| formula | system | theory | remark | E_bind vs. free atom (> 0 if bound) [eV] |
|---|---|---|---|---|
| single Sn_ad on clean Al2O3(0001) (α phase) | unreacted with the surface | r2SCAN+rVV10 | this method missed its lab check | 1.92 |
| lone Ag ad-atom directly on ZrN(100), with no layer in between | unreacted with the surface | r2SCAN+rVV10 | this method missed its lab check | 2.12 |
| single Mo adatom on bare bixbyite In2O3(111) | allowing chemical reaction with the surface | rev-vdW-DF2 | the same calculation in r2SCAN+rVV10 missed its lab check; it reacts with the surface, and a lower structure may well be missing | 6.28 |
| a single Au adatom on a free monolayer of MoS2, with one top S in 16 missing | unreacted with the surface | HSE06+D3(BJ)//r2SCAN+rVV10 | the same calculation in r2SCAN+rVV10 missed its lab check | 3.40 |
| one Sn atom on the otherwise adsorbate-free, distorted (100) surface of cubic TaN | unreacted with the surface | RPBE | the same calculation in r2SCAN+rVV10 missed its lab check; a soft, vacancy-free slab, unlike the real crystal | 2.66 |
| a single Co adatom on Si(111), with one CH3 on each top Si atom | unreacted with the surface | r2SCAN+rVV10 | this method missed its lab check; an atom lies within the surface | 3.12 |
| lone Rh ad-atom directly on MgO(100), with no layer in between | unreacted with the surface | r2SCAN+rVV10 | this method missed its lab check | 1.52 |
| rhodium adatom on ruthenium (0001) | unreacted with the surface | r2SCAN+rVV10 | this method missed its lab check | 4.91 |